Mg adatom on free-standing 1L 1H-MoSe2 with one V_Mo point defect, adsorbed state, 80-atom supercell of the sheet by HSE06+rVV10 on r²SCAN+rVV10 geometries → absolute HOMO level on the vacuum scale, atom side -5.73 eV, LUMO energy relative to the vacuum level on the atom's side -5.04 eV
one Sb atom on free-standing monolayer 1H-WS2 with one W vacancy, where it lands, in a periodic sheet of 80 atoms by r²SCAN+rVV10 → absolute HOMO level on the vacuum scale, atom side -5.13 eV, LUMO energy relative to the vacuum level on the atom's side -4.61 eV
Li adatom on a free-standing 1H-MoS2 monolayer with two neighbouring V_S2 column vacancies, top and bottom S missing in each, adsorbed state, 77-atom supercell of the sheet by r²SCAN+rVV10 → absolute HOMO level on the vacuum scale, atom side -5.27 eV, LUMO energy relative to the vacuum level on the atom's side -4.67 eV
lone indium atom on a free-standing one-layer 1H-MoS2 membrane with one vacant S column (two S atoms missing), adsorbed state, 79-atom supercell of the sheet by r²SCAN+rVV10 → absolute HOMO level on the vacuum scale, atom side -5.18 eV, LUMO energy relative to the vacuum level on the atom's side -4.60 eV
one Al adatom on free-standing monolayer 1H-MoS2 with a pore made by emptying the three S columns around one ring, adsorbed state, 75-atom supercell of the sheet by HSE06+rVV10 on r²SCAN+rVV10 geometries → absolute HOMO level on the vacuum scale, atom side -6.02 eV, LUMO energy relative to the vacuum level on the atom's side -5.20 eV
single Ta atom on freestanding 1H-WS2 monolayer with one S vacancy in the top S layer, as adsorbed, incident from above, supercell with 80 atoms in the sheet by r²SCAN+rVV10 → absolute HOMO level on the vacuum scale, atom side -4.50 eV, LUMO energy relative to the vacuum level on the atom's side -3.77 eV
one Rh atom on a perfect, vacancy-free 1H-MoSe2 ML sheet (freestanding), adsorbed state, 81-atom supercell of the sheet by r²SCAN+rVV10 → absolute HOMO level on the vacuum scale, atom side -5.02 eV, LUMO energy relative to the vacuum level on the atom's side -4.68 eV
one Na atom on free-standing monolayer 1T-SnS2 with one S vacancy in the upper face, where it lands from above, in a periodic sheet of 47 atoms by HSE06+rVV10 on r²SCAN+rVV10 geometries → absolute HOMO level on the vacuum scale, atom side -5.15 eV, LUMO energy relative to the vacuum level on the atom's side -4.51 eV
one titanium atom on a suspended hexagonal BN single layer with a four-atom nanopore centred on a missing N site, its three neighbours also missing, adsorbed state, 68-atom supercell of the sheet by HSE06+rVV10 on r²SCAN+rVV10 geometries → absolute HOMO level on the vacuum scale, atom side -6.39 eV, LUMO energy relative to the vacuum level on the atom's side -4.64 eV
single Re atom on a freestanding h-BN sheet, one layer thick, with one N atom removed, as adsorbed, incident from above, supercell with 71 atoms in the sheet by HSE06+rVV10 on r²SCAN+rVV10 geometries → absolute HOMO level on the vacuum scale, atom side -4.72 eV, LUMO energy relative to the vacuum level on the atom's side -2.37 eV
single Li atom on a freestanding h-BN sheet, one layer thick, with one N atom removed, as adsorbed, incident from above, supercell with 71 atoms in the sheet by HSE06+rVV10 on r²SCAN+rVV10 geometries → absolute HOMO level on the vacuum scale, atom side -3.87 eV, LUMO energy relative to the vacuum level on the atom's side -1.44 eV
isolated Y atom on substrate-free 1H-MoS2 single layer with a same-side S vacancy pair on nearest-neighbour sites of the upper face, as adsorbed, incident from above, supercell with 79 atoms in the sheet by HSE06+rVV10 on r²SCAN+rVV10 geometries → absolute HOMO level on the vacuum scale, atom side -5.40 eV, LUMO energy relative to the vacuum level on the atom's side -4.29 eV